Computed values

According to PET-OMat-S+D3(BJ) (machine-learned potential), Nb<sub>2</sub>Sn<sub>3</sub>S<sub>10</sub> [No. 12] (remark: without LO-TO splitting) has a top zone-centre optical mode of 358 cm-1.